{"formula": "amorphous indium gallium zinc oxide with an atomic ratio of In:Ga:Zn = 1:4:1", "case": "Ga atom (bonded to 5 O; 3.78 Å from the defect) at an O vacancy (charge 0; the missing O was bonded to 3 Ga and 1 Zn; nearest metals Ga at 1.4 Å, Ga at 1.8 Å, Ga at 2.4 Å, Zn at 2.5 Å and Ga at 3.7 Å)", "xc": "LAK on r2SCAN geometries", "remark": "such values missed their lab check; a learned potential made the glass", "quadrupole coupling C_Q of ⁷¹Ga [MHz]": 11.1}